Calculated properties

vdW-DF-cx predicts that orthorhombic Nb2CN (space group Imm2) has an electronic density of states near the Fermi level (within about 0.2 eV) of 0.521 states/eV per atom and a mean Fermi speed of 3.353 10⁵ m/s.
LDA predicts that α-W has an electronic density of states near the Fermi level (within about 0.2 eV) of 0.466 states/eV per atom and a mean Fermi speed of 8.495 10⁵ m/s.
r²SCAN gives AgCu2In (space group Pm) an electronic density of states near the Fermi level (within about 0.2 eV) of 0.308 states/eV per atom.
GGA-PBEsol gives Co4HfTaGe4 (space group Cmmm) an electronic density of states near the Fermi level (within about 0.2 eV) of 0.583 states/eV per atom.
revPBE gives 3R-NbS2 (+2.25% shear, axes [0001] and [11-20]) an electronic density of states near the Fermi level (within about 0.2 eV) of 0.861 states/eV per atom and a mean Fermi speed of 2.486 10⁵ m/s.
GGA-PBEsol predicts that monoclinic AgCrZrTe4 (space group P2/m) (remark: doubtful) has an electronic density of states near the Fermi level (within about 0.2 eV) of 0.217 states/eV per atom and a spin polarization P close to the Fermi level of 26.21 %.
revPBE gives SrCd2O3 (space group Cmmm) (remark: doubtful) an electronic density of states near the Fermi level (within about 0.2 eV) of 0.046 states/eV per atom.
revPBE gives Pt2Ni2GeSi3 (space group Pm) (-1.6% biaxial strain in the (001) plane) an electronic density of states near the Fermi level (within about 0.2 eV) of 0.362 states/eV per atom.
GGA-PBEsol predicts that Al (space group Fm-3m) has an electronic density of states near the Fermi level (within about 0.2 eV) of 0.391 states/eV per atom, a mean Fermi speed of 14.95 10⁵ m/s, a shear modulus (VRH average) of 34.67 GPa, an aggregate Young's modulus Y (VRH) of 91.31 GPa, a C11 of 122.0 GPa and a C12 of 63.49 GPa. In the lab, it shows a shear modulus of 26.5 GPa (isotropic-solid value), a Young's modulus of 69 GPa (wire), a C11 of 106.9 GPa (single crystal, 293 K, ultrasonic) and a C12 of 62 GPa (fcc).
PW91 gives monoclinic CoNi3GeSi3 (space group Pm) an electronic density of states near the Fermi level (within about 0.2 eV) of 0.275 states/eV per atom.
AM05 predicts that orthorhombic TiVO4 (space group Imm2) has an electronic density of states near the Fermi level (within about 0.2 eV) of 0.524 states/eV per atom, a spin polarization P close to the Fermi level of 91.04 % and a largest local spin magnetic moment μ_spin of 0.938 Bohr magnetons.
GGA-PBEsol gives Pb2SnTiS6 (space group Pmm2) an electronic density of states near the Fermi level (within about 0.2 eV) of 0.115 states/eV per atom.